Simulation summary

* cubic Pd-Ag compound PdAg₃ in Pm3̄m, cubic: r²SCAN plasma frequency 7.48 eV, root-mean-square Fermi velocity 10.8 ×10⁵ m/s, ρ·λ 10.1 ×10⁻¹⁶ Ω m²
* monoclinic La-Rh-Cu compound La₂Rh₂Cu in C2/c, monoclinic: r²SCAN N_5d(EF) of La in states/(eV·La atom) 0.69, N_4f(EF) of La in states/(eV·La atom) 0.059, N_4d(EF) of Rh in states/(eV·Rh atom) 0.30, N_3d(EF) of Cu in states/(eV·Cu atom) 0.13
* triclinic Ni₆O₇ (nickel oxide) in P1̄, triclinic: r2SCAN+U me* at 5° from the (010) plane normal 1.0 m_0, electron effective mass at 5° from the a axis 4.0 m_0
* BiSeI in Pnma: r2SCAN+rVV10 per-atom electron population of the occupied Bi(6s) states 1.9, barycentre of the filled part of the Bi 6s band referenced to the valence band edge Ev -10.06 eV, per-atom electron population of the occupied Bi(6p) states 2.3, per-atom electron population of the occupied Se(4p) states 4.4, barycentre of the filled part of the Se 4p band referenced to the valence band edge Ev -1.98 eV, per-atom electron population of the occupied I(5p) states 5.3
* cubic Ti₆AuSb (titanium gold antimonide) in Pm3̄, cubic: r²SCAN per-atom electron population of the occupied Ti(3d) states 3.0, Ti 3d-band center vs. EF (occupied states) -1.29 eV, per-atom electron population of the occupied Au(5d) states 9.4, Au 5d-band center vs. EF (occupied states) -5.57 eV, per-atom electron population of the occupied Sb(5s) states 1.5, Sb 5s-band center vs. EF (occupied states) -10.81 eV
* hexagonal Sr₂ZnAs₂ (strontium zinc arsenide) in P6̄m2, hexagonal: HSE06 computed Eg 0.0 eV
* trigonal Ca-Mg-Pt-Al compound CaMgPt₂Al₂ in P3̄m1, trigonal: r²SCAN average Ca Bader charge 1.44 e, average Mg Bader charge 1.60 e, average Pt Bader charge -3.10 e, average Al Bader charge 1.58 e
* orthorhombic BaNiP (barium nickel phosphide) in Cmce, orthorhombic: r²SCAN mean Bader atomic volume of barium 26.9 Å³, mean Bader atomic volume of nickel 15.8 Å³, mean Bader atomic volume of phosphorus 24.8 Å³
* rhombohedral LiYS₂ (lithium yttrium sulfide) in R3̄m, rhombohedral: r2SCAN shifted to the HSE06 gap n(0) 2.30, optical dielectric constant 5.28, refractive index at a wavelength of 589 nm 2.41, long-wavelength refractive-index anisotropy 0.084, Δn(589 nm) 0.102, Vd 16
* DyRu2SiC in Cmcm: r²SCAN absorption cross section per particle volume (C_abs/V) for a small sphere immersed in water, 400 to 700 nm 14 μm²/μm³, absorption cross section per particle volume (C_abs/V) for a small sphere immersed in water, 700 to 1350 nm 6.8 μm²/μm³
* orthorhombic Y-Bi compound YBi₅ in Cmmm, orthorhombic: r2SCAN+rVV10 shortest Bi–Bi distance 3.30 Å, shortest Y–Bi bond length 3.30 Å
* cubic Ta₆PtSb (tantalum platinum antimonide) in Pm3̄, cubic: r²SCAN imaginary dielectric function ε2 (interband only) at 0.5 eV 72, imaginary dielectric function ε2 (interband only) at 0.75 eV 42, imaginary dielectric function ε2 (interband only) at 1 eV 37, imaginary dielectric function ε2 (interband only) at 1.25 eV 39, imaginary dielectric function ε2 (interband only) at 1.5 eV 34, imaginary dielectric function ε2 (interband only) at 2 eV 37
* Cs3PtO4 in I4/mmm: r²SCAN magnitude of ms(Pt) with SOC 0.81 Bohr magnetons, magnitude of ms(O) with SOC 0.38 Bohr magnetons
* monoclinic K₂LaSmSe₄ (potassium lanthanum samarium selenide) in P2/m, monoclinic: r2SCAN+rVV10 electron effective mass at 10° from the a axis 0.55 m_0, b-axis electron effective mass 0.58 m_0, electron effective mass at 10° from the normal to the ab plane 0.78 m_0
* orthorhombic Hf-Ta-Mo compound HfTa₂Mo in Immm, orthorhombic: r²SCAN density of states at the Fermi level with spin-orbit coupling 0.95 per eV per atom
* EuAlB3O7 in Cmme: r²SCAN ΔHf -2.9 eV/atom
* orthorhombic K₂PdO₂ (potassium palladium oxide) in Immm, orthorhombic: r²SCAN stiffness matrix element C11 201 GPa, stiffness matrix element C12 38.7 GPa, stiffness matrix element C13 33.0 GPa, stiffness matrix element C22 124 GPa, stiffness matrix element C23 26.1 GPa, stiffness matrix element C33 88.2 GPa
* orthorhombic Y-Au-Al compound YAu₄Al₂ in Pnma, orthorhombic: r²SCAN ΔHf -0.6 eV/atom
* triclinic CuCrF₆ (copper chromium fluoride) in P1̄, triclinic: r2SCAN+U average Cu Bader charge 1.52 e, average Cr Bader charge 2.35 e, average F Bader charge -0.65 e
* orthorhombic TlPSeS₂ in Immm, orthorhombic: r2SCAN+rVV10 shortest P–S bond length 1.98 Å, shortest P–Se bond length 2.30 Å, shortest Tl–S bond length 3.34 Å
* Sr2Ir4Ge3Sb in P-4m2: r²SCAN real permittivity ε′ at 633 nm -6.0, imaginary relative permittivity (2nk) at 633 nm 16
* orthorhombic MgRhGe (magnesium rhodium germanide) in Pnma, orthorhombic: r²SCAN reflectivity (450 nm) 48 %, reflectivity (550 nm) 51 %, reflectivity (633 nm) 56 %, reflectivity (650 nm) 58 %
* Sc3Fe in Pnma: r²SCAN mean Bader atomic volume of scandium 15.5 Å³, mean Bader atomic volume of iron 33.6 Å³
* Y3CoAu in C2/m: r²SCAN N(EF) 0.89 per eV per atom